Computed values

second intermediate in the aqueous cleavage of the Si-O bond of SiF3-OB(OH)3⁻ (a cluster model of borosilicate glass) by acid hydrolysis with H3O⁺, 3 further explicit waters, etchant at 1 mol/L, associative path; at this point: adduct by B3LYP-D4/C-PCM → Si–O distance to the leaving group 1.633 Å
intermediate in the aqueous cleavage of the Si-O bond of Si(OH)2F-OSiH3 (a cluster model of SiO2) by water (helped by NH3), 3 further explicit waters, etchant at 1 mol/L, associative path; at this point: adduct by B3LYP-D4/C-PCM → Si–O distance to the leaving group 1.714 Å
first transition state in the aqueous cleavage of the Si-O bond of Si(CH3)(OH)2-OSiH3 (a cluster model of a low-k organosilicate) by NH2OH (by its O), 3 further explicit waters, etchant at 1 mol/L, associative path; at this point: Si-O forms by B3LYP-D4/C-PCM → Si–O distance to the leaving group 1.697 Å, imaginary frequency magnitude 77 cm⁻¹, d(Si–O) of the forming bond 2.244 Å, angle between the forming bond and the leaving-group bond 175 °
first transition state in the aqueous cleavage of the Si-O bond of SiF3-OSi(NH2)3 (a cluster model of silicon oxynitride) by HF with H3O⁺, 3 further explicit waters, etchant at 1 mol/L, its parts already together, associative path; at this point: Si-F forms and H transfer by B3LYP-D4/C-PCM → Si–O distance to the leaving group 1.587 Å, imaginary frequency magnitude 122 cm⁻¹, d(Si–F) of the forming bond 2.528 Å, angle between the forming bond and the leaving-group bond 80 °